First-principles data

1. Fe₅Co (P4/mmm): r2SCAN spectral width of the indefinite-permittivity range 0.00 eV, average imaginary part of the interband relative permittivity (800–2500 nm) 19
2. La₂RuZn₂ (C2/m): r2SCAN optical reflectivity R at 450 nm 57 %, optical reflectivity R at 550 nm 57 %, optical reflectivity R at 633 nm 58 %, optical reflectivity R at 650 nm 58 %
3. ScCoNiP₂ (I4̄m2): r2SCAN mean Bader basin volume V_Bader of Sc 10.4 Å3, mean Bader basin volume V_Bader of Co 11.1 Å3, mean Bader basin volume V_Bader of Ni 11.1 Å3, mean Bader basin volume V_Bader of P 15.7 Å3
4. ZnGaAl₃ (P2₁/m): r2SCAN CIELAB lightness 97, redness (a*) 0.00, CIELAB b* 0.00, chroma (C*ab) 0.00
5. Pb2Mg(BO3)2 (C2/m): r2SCAN E_f -2.22 eV per atom
6. Ba₃BeZr₆Cl₁₈ (R3̄c): r2SCAN+rVV10 density of states effective mass for electrons 5.5 m₀, 300 K effective density of conduction-band states NC 3.2e+20 per cm³, CB1–CB2 separation 0.00 eV, valence-band hole effective mass 18 m₀, hole density-of-states effective mass 15 m₀, Nv at 300 K 1.4e+21 per cm³
7. CuNiSnS₄ (Imma): r2SCAN magnetization M 0.14 Bohr magnetons per atom
8. Fe₃GaAl₂ (Pmmm): r2SCAN ρλ along the worst axis 31.6 ×10⁻¹⁶ Ω m²
9. Sr₂Pd₆SiP (R3̄m): r2SCAN mean Bader charge on strontium atoms 1.45 e, mean Bader charge on palladium atoms -0.55 e, mean Bader charge on silicon atoms 0.68 e, mean Bader charge on phosphorus atoms -0.27 e
10. CdAlNpO6 (P-31c): r2SCAN E_f -2.46 eV per atom
11. SrCo₂Al₉ (I4₁/amd): r2SCAN 3d orbital population per Co atom (occupied states) 8.1, Co 3d-band center vs. EF (occupied states) -1.94 eV, 3p orbital population per Al atom (occupied states) 2.3, Al 3p-band center vs. EF (occupied states) -4.13 eV
12. ScTaN₂ (R3m): r2SCAN volume per atom 10.9 Å³ per atom
13. Mo₂Rh (I4/mmm): r2SCAN E_f -0.04 eV per atom
14. Tl2CdBr3F (Immm): r2SCAN+rVV10 m*h,a 0.54 m₀, hole effective mass along the b axis 0.55 m₀, hole effective mass along [001] 1.2 m₀
15. C₁₆H₄N₄Cl₄ (P1̄): r2SCAN+rVV10 calculated min. direct gap 1.72 eV
16. RbTlMgBr6 (P312): r2SCAN+rVV10 electron effective mass 0.85 m₀
17. La₅Ag₄Zn (P4/mmm): r2SCAN ε′(633 nm) -4.2, Im(ε) at 633 nm 14
18. Y₂NiGa₃ (Cm): r2SCAN imaginary part of the dielectric constant due to interband transitions at 3 eV 15, imaginary part of the dielectric constant due to interband transitions at 5 eV 9.5
19. Li₃Tl₃CdBr₈ (R3̄m): r2SCAN+rVV10 effective mass of electrons in the (001) plane 0.46 m₀, electron effective mass along c 0.37 m₀
20. MgAgZn₃ (P2₁/m): r2SCAN nearest-neighbour Zn–Zn distance 2.49 Å, Ag–Zn nearest-neighbor distance 2.61 Å, Mg–Zn nearest-neighbor distance 2.74 Å
21. SnV₃O₈ (Cm), 119Sn Mössbauer parameters: r2SCAN Sn IS vs. CaSnO₃ or SnO₂ 0.07 mm/s, electric quadrupole splitting at the tin nucleus -0.78 mm/s, Vzz at the Sn nucleus 9.34 ×10²¹ V/m², ηQ(Sn) 0.25
22. Sr₂Mg₃InSn₄ (P4̄m2): r2SCAN unscreened Drude plasma frequency ħω_p 4.36 eV, minimum unscreened plasma energy over polarizations 0.47 eV, energy of the lowest plasmon mode 11.55 eV, solar absorptance of an opaque sample 44 %, luminous transmittance of a 10 nm thick film 18 %, spectral width of the indefinite-permittivity range 0.78 eV
23. Ta4Ir (I4/m): r2SCAN ρλ along the worst axis 12.6 ×10⁻¹⁶ Ω m²
24. NiMnTe₂ (P2₁/c): r2SCAN+rVV10 E_f -0.33 eV per atom